Calculated properties

ordered Ba0.5Ca1.5ScTaO6 [Pn-3] by r2SCAN meta-GGA (remark: without LO-TO splitting) → highest optical phonon frequency at Γ 814 cm^-1
Ba3SiO [P6_3/m] by HSEsol (remark: without LO-TO splitting) → highest optical phonon frequency at Γ 379 cm^-1
Li2TiS3 [R-3] by r2SCAN meta-GGA (remark: without LO-TO splitting) → highest optical phonon frequency at Γ 433 cm^-1
CaHgO2 [Cmcm] by r2SCAN0 (remark: without LO-TO splitting) → highest optical phonon frequency at Γ 770 cm^-1
ScSbS3 [Pnma] by r2SCANh (remark: without LO-TO splitting) → highest optical phonon frequency at Γ 339 cm^-1
Tl2CdTe2 [Ibam] by r2SCANh (remark: without LO-TO splitting) → highest optical phonon frequency at Γ 151 cm^-1
Nd2CuSbSe5 [Pnma] by r2SCAN+rVV10 (remark: without LO-TO splitting) → highest optical phonon frequency at Γ 243 cm^-1
La2Gd2Cu2TiO10 [P2_1/c] by r2SCAN+U (remark: without LO-TO splitting) → highest optical phonon frequency at Γ 756 cm^-1
Ag2ZnSnTeS3 [Cm] by r2SCAN+rVV10 (remark: without LO-TO splitting) → highest optical phonon frequency at Γ 336 cm^-1
CdAlSiAs3 [Cc] by HSEsol (remark: without LO-TO splitting) → highest optical phonon frequency at Γ 418 cm^-1
Rb3K3BaHfNb6O21 [P1] by r2SCAN meta-GGA (remark: without LO-TO splitting) → highest optical phonon frequency at Γ 853 cm^-1
Zn4Si8O17(BO3)2 [P1] by r2SCAN meta-GGA (remark: without LO-TO splitting) → highest optical phonon frequency at Γ 1420 cm^-1